{"formula": "zincblende zinc sulfide", "xc": "DFT (r2SCAN)", "relative total energy (P63mc phase taken as zero) [meV/atom]": -0.63}
{"formula": "Ti3CN2", "sg": "P-3m1", "xc": "GFN1-xTB (tight binding)", "remark": "without LO-TO splitting", "highest Γ-point phonon frequency [cm⁻¹]": 502}
{"formula": "marcasite-type FeSe2", "sg": "Pnnm", "case": "+3% uniaxial strain along [001]", "xc": "MACE-MPA-0 (machine-learned potential)", "remark": "without LO-TO splitting", "highest Γ-point phonon frequency [cm⁻¹]": 238}
{"formula": "sodium tantalum niobium oxide (Na2TaNbO6)", "sg": "R3", "xc": "DFT-PBE", "atomic volume [Å3/atom]": 13.3}
{"formula": "barium iron lead oxide (BaFe2PbO6)", "sg": "P4/mmm", "case": "ε_biax = -0.8% in the (001) plane", "xc": "MACE-MPA-0 (machine-learned potential)", "atomic volume [Å3/atom]": 12.7}
{"formula": "boron nitride", "sg": "P-6m2", "case": "ε_biax = -1.6% in the (0001) plane", "xc": "GFN1-xTB (tight binding)", "frequency of the lowest Γ-point optical mode (negative values denote imaginary frequencies) [cm⁻¹]": 11.82}
{"formula": "beta-Zr2N2S", "case": "strained +2.25% in shear between [1-100] and [11-20]", "xc": "DFT (LDA)", "electron effective mass m* [mₑ]": 0.42}
{"formula": "calcium lead titanium oxide (CaPbTi2O6)", "sg": "Pmm2", "xc": "DFT-PBE", "frequency of the lowest Γ-point optical mode (negative values denote imaginary frequencies) [cm⁻¹]": 78.14, "mean electronic dielectric constant ε∞": 5.302, "polarization-averaged long-wavelength refractive index": 2.303}
{"formula": "zincblende Si0.5Ge0.5", "xc": "HSEsol", "calculated bandgap energy [eV]": 1.08, "measured": "Si0.5Ge0.5 (alloy, amorphous): optical gap = 1.45 eV (film, hydrogenated a-Si,Ge:H, about 50 at.% Ge, glow discharge, Tauc plot)"}
{"formula": "Cd-Ga compound Cd5Ga3", "sg": "Pmmm", "case": "ε_biax = +3% in the (010) plane", "xc": "PBEsol+D3", "density of electronic states g(E) within roughly 0.2 eV on either side of the Fermi level [states/eV per atom]": 0.350}
{"formula": "Ti2SnO6", "sg": "C222", "xc": "DFT-PBEsol", "remark": "without LO-TO splitting", "highest Γ-point phonon frequency [cm⁻¹]": 959}
{"formula": "barium lutetium vanadium oxide (Ba3LuV4O12)", "sg": "R-3m", "xc": "PBE+U", "atomic volume [Å3/atom]": 12.4}
{"formula": "Ba3Ti2SnO9", "sg": "Cm", "case": "on the lattice of Pb3Ti2SnO9", "xc": "revPBE", "calculated direct gap Eg,dir [eV]": 2.664}
{"formula": "AlGaAsSb", "sg": "P3m1", "case": "+1.2% uniaxial strain parallel to [1-100]", "xc": "DFT-PBE", "average lateral strain [%]": -0.278}
{"formula": "Ba3SnNb2O9", "sg": "P-3m1", "xc": "DFT-PBEsol", "remark": "doubtful", "electron effective mass m* [mₑ]": 1.04}
{"formula": "MnFe2Co", "sg": "P2/m", "case": "+2% biaxial strain in the (001) plane, other dimensions held", "xc": "DFT (LDA)", "density of electronic states g(E) within roughly 0.2 eV on either side of the Fermi level [states/eV per atom]": 1.467, "spin polarization near EF [%]": 27.50, "largest atomic spin magnetic moment [μ_B]": 2.240}